{"compound": "Ru3Ir", "space_group": "C2/m", "method": "r²SCAN", "enthalpy of formation [eV atom⁻¹]": 0.0}
{"compound": "Zn6CuIr", "space_group": "Pmm2", "method": "LDA", "near-Fermi-level density of states (DOS, window half-width ≈ 0.2 eV) [states/eV per atom]": 0.293}
{"compound": "BeCl2 (beryllium chloride)", "space_group": "Ibam", "system": "constrained to the BeBr2 lattice", "method": "r²SCAN+D3(BJ)", "⟨d_NN⟩ [Å]": 2.056, "mean distance between the chlorine site and the 2 closest atoms [Å]": 2.056}
{"compound": "NpS2", "space_group": "P4/nmm", "method": "WC", "calculated VBM–CBM gap [eV]": 0.0}
{"compound": "CuIrSc2", "space_group": "Fm-3m", "method": "optB86b-vdW", "enthalpy of formation [eV atom⁻¹]": -0.7}
{"compound": "Cu2Ni3Co5", "space_group": "Amm2", "method": "HSE06", "near-Fermi-level density of states (DOS, window half-width ≈ 0.2 eV) [states/eV per atom]": 0.284, "spin polarisation near the Fermi level [%]": -29.38, "highest spin magnetic moment among all atomic sites [μB]": 2.175}
{"compound": "Rh3Zn", "space_group": "Imm2", "system": "+1.5% biaxial strain in the (100) plane", "method": "r²SCAN", "atomic volume [Å3/atom]": 14}
{"compound": "Mn4MgS3Se2", "space_group": "R3m", "system": "constrained to the MgCd4S3Se2 lattice", "method": "PBEsol", "magnetic moment per atom [μB per atom]": 2.0}
{"compound": "TaTi3C3", "space_group": "Cmcm", "system": "(010)-plane biaxial strain: +1.6%", "method": "r²SCAN", "near-Fermi-level density of states (DOS, window half-width ≈ 0.4 eV) [states/eV per atom]": 0.362, "strain-induced change in total energy [meV/atom]": 8.807, "direction-averaged in-plane stress σ_ip (positive for tension) [GPa]": 7.260}
{"compound": "HgMg2Se2Te", "space_group": "Cm", "method": "optPBE-vdW", "enthalpy of formation [eV atom⁻¹]": -0.8}
{"compound": "HfV3Cd2C2", "space_group": "P3m1", "method": "PBEsol", "remark": "doubtful: the average over energy may be far from the value at the Fermi level itself, and can even change the other way", "near-Fermi-level density of states (DOS, window half-width ≈ 0.2 eV) [states/eV per atom]": 0.669}
{"compound": "Sr2Cs2PAs", "space_group": "P4mm", "system": "(001)-plane biaxial strain: -1.5%", "method": "PET-OMAD-S (machine-learned potential)", "strain-induced change in total energy [meV/atom]": 1.843, "direction-averaged in-plane stress σ_ip (positive for tension) [GPa]": -0.520}